rev-vdW-DF2 run on amorphous SiO2 surface model (OH coverage = 4.1 nm⁻²), band of the O-H stretch of OH bonded to Si (2 modes per cell) at the reacting site before the step O-H* + SiMe3(NC4H8) → O-SiMe2(NC4H8)* + CH4, 1.5 nm² surface cell (remark: not checked against measurements; one small patch, and a learned potential made the glass) finished: out-of-plane IR intensity per cell = 100 km/mol
r2SCAN+rVV10 run on β-Si3N4(0001) surface terminated with 6.0 NH2 and 6.0 NH per nm², band of the symmetric Mo-Cl stretch of Cl bonded to Mo (one mode per cell) at the reacting site after the step N-H* + MoCl5 → N-MoCl4* + HCl, 1.5 nm² surface cell (remark: not checked against measurements; other bonds also changed, which the equation doesn't show; the product may have lower forms; less sure, as it couples to atoms that were held) finished: out-of-plane IR intensity per cell = 9.6 km/mol
DFT (PBEsol) run on Si(110) with adsorbed H covering the rest of the surface, band of the rock of GeH2 bonded to Ge and Si (mixed with the rock of GeH3 bonded to Ge; one mode per cell) at the reacting site after the step Ge2H6(g) → Ge2H5* + H* (at two bonded surface atoms (bare Si and bare Si)), 1.3 nm² surface cell (remark: not checked against measurements; the product may have lower forms; less sure, as it couples to atoms that were held; rough, from few k-points) finished: in-plane IR intensity per cell (x + y) = 6.3 km/mol